Computed values

Formula & Symmetry & Case & Theory & Remark & Result \\
\hline
BeGaBO$_4$ & R-3 & - & HSE06 & - & calculated smallest direct band-gap energy E$_g$,dir 6.31 eV \\
YAM (Y$_4$Al$_2$O$_9$) & - & - & HSE06 & - & calculated energy gap 6.04 eV \\
BiIn$_2$Te$_4$ & I4/m & (310) surface & r2SCAN+rVV10 & may be polar & specific surface energy 0.35 J/m2 \\
ScSbTe$_3$ & C2/c & (110) surface & r2SCAN+rVV10 & - & specific surface energy 0.36 J/m2 \\
Sc$_2$SbTe & P4/mmm & - & r2SCAN+rVV10 & - & incompressibility 72 GPa \\
PbS$_2$ & P-3m1 & - & HSE06 & - & assured DOS mass m$_d$* for electrons from HSE06 0.16 m₀; smallest vertical energy difference, up to 5 eV, between the electron band and the next band near the conduction band edge in HSE06 2.75 eV; limited electron density-of-states effective mass (HSE06) 0.16 m₀ \\
HfNbCu & P4/nmm & - & r2SCAN & - & D$_{calc}$ 10.86 g cm⁻³; decomposition energy (negative if stable) 20 meV/atom; energy of cohesion 5.68 eV per atom; DOS at the Fermi level 0.77 per eV per atom \\
MnTaNbO$_6$ & P2$_1$2$_1$2 & - & r2SCAN+U, with HSE06's ε∞ & - & highest zone-centre vibrational frequency including the LO shift 875 cm-1; zero-frequency birefringence 1.16 \\